CaMgGeO4 (Pnma) by r²SCAN -> mean Bader charge (Ca) 1.62 e, mean Bader charge (Mg) 1.76 e, mean Bader charge (Ge) 2.38 e, mean Bader charge (O) -1.44 e
Pd8AlSn2 (Immm) by r²SCAN -> mean Bader charge (Pd) -0.42 e, mean Bader charge (Al) 1.73 e, mean Bader charge (Sn) 0.82 e
LaNb₇O₁₂ (P2₁/c, no. 14) by r²SCAN -> mean Bader charge (La) 2.23 e, mean Bader charge (Nb) 1.88 e, mean Bader charge (O) -1.28 e
TlHgAuS₂ (P2/c, no. 13) by r²SCAN+rVV10 -> mean Bader charge (Tl) 0.64 e, mean Bader charge (Hg) 0.55 e, mean Bader charge (Au) 0.02 e, mean Bader charge (S) -0.60 e
PdZn₃ (Pmmn, no. 59) by r²SCAN -> mean Bader charge (Pd) -0.68 e, mean Bader charge (Zn) 0.23 e
La₃Ag₂Ga₉ (Immm, no. 71) by r²SCAN -> mean Bader charge (La) 1.41 e, mean Bader charge (Ag) -0.47 e, mean Bader charge (Ga) -0.37 e
Hf₅Rh₄Pd (P4/mmm, no. 123) by r²SCAN -> mean Bader charge (Hf) 1.61 e, mean Bader charge (Rh) -1.63 e, mean Bader charge (Pd) -1.51 e
La₂PdAu₃Si₄ (P4̄m2, no. 115) by r²SCAN -> mean Bader charge (La) 1.62 e, mean Bader charge (Pd) -0.73 e, mean Bader charge (Au) -1.30 e, mean Bader charge (Si) 0.35 e
LiNiUSe3 (P21/m) by r²SCAN -> mean Bader charge (Li) 0.90 e, mean Bader charge (Ni) 0.25 e, mean Bader charge (U) 1.91 e, mean Bader charge (Se) -1.02 e
YCu₃(OH)₆Cl₃ (P3̄m1, no. 164) by r²SCAN+U -> mean Bader charge (Y) 2.33 e, mean Bader charge (Cu) 1.24 e, mean Bader charge (O) -1.24 e, mean Bader charge (H) 0.61 e, mean Bader charge (Cl) -0.76 e
Ba₂Sr₃Ca₄ (C2/m, no. 12) by r²SCAN -> mean Bader charge (Ba) 0.52 e, mean Bader charge (Sr) 0.48 e, mean Bader charge (Ca) -0.62 e
Sc₆IrBi₂ (P6̄2m, no. 189) by r²SCAN -> mean Bader charge (Sc) 1.35 e, mean Bader charge (Ir) -3.88 e, mean Bader charge (Bi) -2.11 e